Relaxed structures from a DFT study of acetic acid adsorbed on bare NiO(100)

They can include metastable forms and reference structures, such as a clean host or a free molecule. Learned potentials proposed many of the starting structures, and made any amorphous part.

A slab (C2H4Ni48O50), relaxed in r2SCAN+rVV10 with the first 32 atoms held:
104
Lattice="11.7369 0 0 0 11.7369 0 0 0 25" pbc="T T F"
O 1.479 1.464 5
O 4.413 1.464 5
O 7.348 1.464 5
O 10.282 1.464 5
Ni 0.016 2.931 5.016
Ni 2.951 2.931 5.016
Ni 5.885 2.931 5.016
Ni 8.819 2.931 5.016
O 1.479 4.398 5
O 4.413 4.398 5
O 7.348 4.398 5
O 10.282 4.398 5
Ni 0.016 5.865 5.016
Ni 2.951 5.865 5.016
Ni 5.885 5.865 5.016
Ni 8.819 5.865 5.016
O 1.479 7.332 5
O 4.413 7.332 5
O 7.348 7.332 5
O 10.282 7.332 5
Ni 0.016 8.799 5.016
Ni 2.951 8.799 5.016
Ni 5.885 8.799 5.016
Ni 8.819 8.799 5.016
O 1.479 10.266 5
O 4.413 10.266 5
O 7.348 10.266 5
O 10.282 10.266 5
Ni 0.016 11.733 5.016
Ni 2.951 11.733 5.016
Ni 5.885 11.733 5.016
Ni 8.819 11.733 5.016
O 0 0.006 7.06
O 2.92 0.004 7.089
Ni 1.468 1.458 7.063
Ni 4.394 1.459 7.063
Ni 7.33 1.464 7.057
Ni 10.264 1.464 7.057
O 0.003 2.924 7.06
O 2.922 2.927 7.062
O 5.866 2.935 7.055
O 8.8 2.932 7.059
Ni 1.463 4.399 7.058
Ni 4.399 4.399 7.054
Ni 7.332 4.399 7.058
Ni 10.265 4.399 7.055
O 2.931 5.864 7.057
O 5.865 5.864 7.058
O 8.8 5.864 7.058
O 11.732 5.864 7.059
Ni 1.463 7.333 7.057
Ni 4.398 7.333 7.058
Ni 7.333 7.332 7.057
Ni 10.266 7.332 7.058
O 2.929 8.794 7.057
O 5.87 8.795 7.053
O 8.8 8.799 7.058
O 11.728 8.797 7.055
Ni 1.469 10.269 7.062
Ni 4.395 10.269 7.055
Ni 7.331 10.266 7.058
Ni 10.265 10.265 7.055
O 5.869 11.735 7.058
O 8.8 11.733 7.057
O 4.402 1.492 9.105
O 7.319 1.463 9.117
O 10.248 1.463 9.116
Ni 5.852 2.933 9.098
Ni 8.773 2.93 9.101
Ni 2.94 2.958 9.094
Ni 11.682 2.96 9.095
O 1.449 4.399 9.117
O 4.385 4.408 9.114
O 7.318 4.401 9.119
O 10.245 4.405 9.115
Ni 2.911 5.873 9.1
Ni 5.847 5.869 9.1
Ni 8.777 5.868 9.101
Ni 11.715 5.872 9.101
O 1.449 7.33 9.117
O 4.382 7.329 9.116
O 7.318 7.33 9.118
O 10.248 7.331 9.119
Ni 2.913 8.803 9.101
Ni 5.849 8.796 9.096
Ni 8.776 8.798 9.1
Ni 11.713 8.794 9.098
O 1.42 10.249 9.103
O 4.413 10.236 9.082
O 7.32 10.267 9.116
O 10.241 10.263 9.114
Ni 5.842 11.732 9.101
Ni 8.772 11.733 9.1
Ni 11.687 11.706 9.09
O 1.422 1.493 9.198
Ni 2.957 11.699 9.225
H 1.442 1.433 10.58
O 3.052 11.589 11.243
O 1.459 1.37 11.66
C 2.349 0.497 12.031
C 2.473 0.309 13.51
H 3.255 11.329 13.738
H 1.518 11.7 13.908
H 2.686 1.269 13.981

A slab (C2H4Ni48O50), relaxed in r2SCAN+rVV10 with the first 32 atoms held:
104
Lattice="11.7369 0 0 0 11.7369 0 0 0 25" pbc="T T F"
O 1.479 1.464 5
O 4.413 1.464 5
O 7.348 1.464 5
O 10.282 1.464 5
Ni 0.016 2.931 5.016
Ni 2.951 2.931 5.016
Ni 5.885 2.931 5.016
Ni 8.819 2.931 5.016
O 1.479 4.398 5
O 4.413 4.398 5
O 7.348 4.398 5
O 10.282 4.398 5
Ni 0.016 5.865 5.016
Ni 2.951 5.865 5.016
Ni 5.885 5.865 5.016
Ni 8.819 5.865 5.016
O 1.479 7.332 5
O 4.413 7.332 5
O 7.348 7.332 5
O 10.282 7.332 5
Ni 0.016 8.799 5.016
Ni 2.951 8.799 5.016
Ni 5.885 8.799 5.016
Ni 8.819 8.799 5.016
O 1.479 10.266 5
O 4.413 10.266 5
O 7.348 10.266 5
O 10.282 10.266 5
Ni 0.016 11.733 5.016
Ni 2.951 11.733 5.016
Ni 5.885 11.733 5.016
Ni 8.819 11.733 5.016
Ni 1.46 1.444 7.029
O 0.002 0.015 7.079
O 2.913 0.011 7.086
Ni 4.399 1.463 7.058
Ni 7.332 1.466 7.055
Ni 10.26 1.467 7.059
O 0.024 2.906 7.085
O 2.899 2.907 7.083
O 5.867 2.942 7.05
O 8.798 2.942 7.053
Ni 1.464 4.398 7.066
Ni 4.397 4.398 7.053
Ni 7.332 4.404 7.057
Ni 10.267 4.399 7.056
O 2.932 5.862 7.056
O 5.862 5.865 7.056
O 8.802 5.865 7.056
O 11.733 5.862 7.057
Ni 1.465 7.334 7.055
Ni 4.399 7.334 7.058
Ni 7.332 7.333 7.056
Ni 10.266 7.333 7.057
O 2.935 8.795 7.054
O 5.867 8.799 7.055
O 8.797 8.797 7.054
O 11.73 8.796 7.051
Ni 1.467 10.268 7.066
Ni 4.397 10.27 7.061
Ni 7.332 10.267 7.058
Ni 10.265 10.266 7.054
O 5.868 11.734 7.055
O 8.797 11.735 7.055
Ni 5.852 0.004 9.101
Ni 8.778 0.002 9.101
O 4.419 1.504 9.075
O 7.319 1.465 9.11
O 10.221 1.496 9.094
Ni 5.861 2.937 9.094
Ni 8.766 2.937 9.096
Ni 2.965 2.971 9.129
Ni 11.664 2.984 9.133
O 1.454 4.411 9.121
O 4.387 4.414 9.107
O 7.317 4.41 9.118
O 10.244 4.419 9.11
Ni 2.912 5.882 9.098
Ni 5.849 5.875 9.101
Ni 8.775 5.876 9.101
Ni 11.717 5.883 9.1
O 1.45 7.332 9.113
O 4.386 7.332 9.116
O 7.317 7.334 9.114
O 10.249 7.333 9.116
Ni 2.915 8.804 9.097
Ni 5.853 8.8 9.101
Ni 8.775 8.801 9.098
Ni 11.713 8.797 9.09
O 1.444 10.233 9.094
O 4.416 10.246 9.101
O 10.225 10.247 9.097
O 7.319 10.271 9.114
Ni 2.991 11.704 9.223
Ni 11.663 11.709 9.155
O 1.408 1.568 9.49
C 1.545 1.156 10.951
O 0.339 0.262 11.121
O 2.64 0.495 11.111
H 0.755 11.17 11.4
H 0.323 2.808 11.645
H 2.077 3.123 11.638
C 1.31 2.368 11.825
H 1.364 2.061 12.869

A slab (C2H4Ni48O50), relaxed in r2SCAN+rVV10 with the first 32 atoms held:
104
Lattice="11.7369 0 0 0 11.7369 0 0 0 25" pbc="T T F"
O 1.479 1.464 5
O 4.413 1.464 5
O 7.348 1.464 5
O 10.282 1.464 5
Ni 0.016 2.931 5.016
Ni 2.951 2.931 5.016
Ni 5.885 2.931 5.016
Ni 8.819 2.931 5.016
O 1.479 4.398 5
O 4.413 4.398 5
O 7.348 4.398 5
O 10.282 4.398 5
Ni 0.016 5.865 5.016
Ni 2.951 5.865 5.016
Ni 5.885 5.865 5.016
Ni 8.819 5.865 5.016
O 1.479 7.332 5
O 4.413 7.332 5
O 7.348 7.332 5
O 10.282 7.332 5
Ni 0.016 8.799 5.016
Ni 2.951 8.799 5.016
Ni 5.885 8.799 5.016
Ni 8.819 8.799 5.016
O 1.479 10.266 5
O 4.413 10.266 5
O 7.348 10.266 5
O 10.282 10.266 5
Ni 0.016 11.733 5.016
Ni 2.951 11.733 5.016
Ni 5.885 11.733 5.016
Ni 8.819 11.733 5.016
Ni 10.261 1.445 7.027
Ni 1.468 4.402 7.05
O 0.004 8.79 7.048
O 8.791 8.789 7.048
Ni 10.265 10.266 7.05
O 8.804 0.017 7.093
O 11.72 0.015 7.093
Ni 1.459 1.459 7.071
Ni 4.397 1.463 7.057
Ni 7.333 1.46 7.069
O 2.928 2.935 7.057
O 5.866 2.936 7.057
O 8.823 2.915 7.072
O 11.709 2.914 7.072
Ni 4.398 4.399 7.058
Ni 7.327 4.401 7.052
Ni 10.266 4.402 7.063
O -0.001 5.863 7.056
O 2.932 5.864 7.056
O 5.864 5.864 7.056
O 8.796 5.862 7.056
Ni 1.468 7.333 7.056
Ni 4.398 7.334 7.055
Ni 7.328 7.333 7.056
Ni 10.266 7.334 7.054
O 2.933 8.799 7.054
O 5.861 8.798 7.054
Ni 1.461 10.269 7.059
Ni 4.398 10.269 7.059
Ni 7.335 10.269 7.057
O 2.93 11.736 7.059
O 5.863 11.736 7.058
O 10.253 10.208 9.044
O 1.456 1.485 9.117
O 4.382 1.461 9.114
O 7.306 1.485 9.114
Ni 2.925 2.929 9.101
Ni 5.833 2.929 9.101
Ni 0.048 3.011 9.104
Ni 8.708 3.006 9.104
O 1.467 4.422 9.109
O 4.383 4.402 9.118
O 7.299 4.423 9.11
O 10.252 4.428 9.122
Ni 2.921 5.875 9.101
Ni 5.837 5.875 9.1
Ni 8.778 5.889 9.1
Ni 11.717 5.889 9.099
O 1.455 7.331 9.116
O 4.383 7.334 9.115
O 7.311 7.331 9.116
O 10.251 7.332 9.113
Ni 2.919 8.801 9.1
Ni 5.841 8.802 9.1
Ni 8.775 8.795 9.091
Ni 11.72 8.792 9.089
O 1.475 10.242 9.097
O 7.29 10.241 9.093
O 4.383 10.271 9.114
Ni 2.911 11.735 9.105
Ni 5.851 11.734 9.104
Ni 0.013 11.664 9.226
Ni 8.758 11.665 9.229
O 10.245 1.641 9.312
H 10.286 1.403 10.254
O 9.105 11.61 11.211
O 11.364 11.672 11.21
C 10.238 11.433 11.748
H 10.399 9.816 13.098
C 10.259 10.899 13.156
H 9.318 11.096 13.662
H 11.1 11.309 13.71
